Simulation summary

We ran DFT-r2SCAN on the (111) surface of CuZnCr4Se8 in F-43m (ending in half a plane of Cr over Cu) and found that its work function is 4.90 eV.
When C15 HfW2(111) (top layer Hf, then 3 W) is calculated with DFT-r2SCAN, the work function is 2.89 eV.
When the (0001) surface of SrPd3Al2 in P6/mmm (ending in SrAl2 over 3 Pd) is calculated with DFT-r2SCAN, the work function is 3.61 eV.
When Ti6Ga2C(100) in Fm-3m (top layer Ti4C, then Ti2Ga2) is calculated with DFT-r2SCAN, the work function is 4.23 eV.
When YCr2Si2(001) in I4/mmm (top layer a half-occupied layer of Y, then Si) is calculated with DFT-r2SCAN, the work function is 3.01 eV.
We ran DFT-r2SCAN on YMgAl(0001) in P-62m (top layer Y3Al, then Mg3Al2) and found that its work function is 3.46 eV.
We ran DFT-r2SCAN on the (010) surface of Nb7P4 in C2/m (ending in Nb7P4 over Nb7P4) and found that its work function is 3.92 eV.
We ran DFT-r2SCAN on CoZn13(001) in C2/m (top layer a half-occupied layer of Zn, then Zn and 2 Zn) and found that its work function is 4.22 eV.
When TmMnGe(11-20) in P-62m (top layer 2 Mn, then 3 Ge) is calculated with DFT-r2SCAN, the work function is 3.73 eV.
We ran DFT-r2SCAN on ErTiSi(100) in P4/nmm (top layer ErTiSi, then ErTiSi) and found that its work function is 3.58 eV.
We ran DFT-r2SCAN on Sr2Rh3IrSb4(101) in P-4m2 (top layer a half-occupied layer of Sr, then RhSb) and found that its work function is 3.09 eV.
When YCoGa(001) in Pnma (top layer Y, then Ga) is calculated with DFT-r2SCAN, the work function is 2.45 eV.
When Mn3Sn2Ge(10-10) in P6/mmm (top layer Sn, then 2 Mn) is calculated with DFT-r2SCAN, the work function is 4.39 eV.
When the (111) surface of L12 TiIr3 in Pm-3m (ending in TiIr3 over TiIr3) is calculated with DFT-r2SCAN, the work function is 5.01 eV.
When the (31-1) surface of Y2Mo2C3 in C2/m (ending in Mo over Y2C3) is calculated with DFT-r2SCAN, the work function is 3.47 eV.
We ran r2SCAN+rVV10 on Ba3Sb4(101) in Fdd2 (top layer Sb, then Sb and Ba) and found that its work function is 3.59 eV.
We ran DFT-r2SCAN on the (001) surface of Sc2CoIn in P4/mmm (ending in In over Sc) and found that its work function is 3.97 eV.
We ran DFT-r2SCAN on FeCo(100) in Fd-3m (top layer FeCo, then FeCo) and found that its work function is 3.77 eV.
When Y5Al2Sb(001) in I4/mcm (top layer a half-occupied layer of Sb, then 2 Y) is calculated with DFT-r2SCAN, the work function is 3.47 eV.
When the (100) surface of FeGa3 in P42/mnm (ending in half a plane of Ga over FeGa2) is calculated with DFT-r2SCAN, the work function is 4.32 eV.
When rhombohedral boron subnitride B13N2(21-31) (top layer 2 B, then B) is calculated with DFT-r2SCAN, the work function is 4.54 eV.
When the (001) surface of CaAu4Si2 in Cmmm (ending in Au2Si2 over CaAu2) is calculated with DFT-r2SCAN, the work function is 5.08 eV.
When the (001) surface of DyFe2SiC in Cmcm (ending in DySi over Fe) is calculated with DFT-r2SCAN, the work function is 3.43 eV.
We ran DFT-r2SCAN on La2Ag3InGa4(112) in P-4m2 (top layer Ag, then Ga) and found that its work function is 3.81 eV.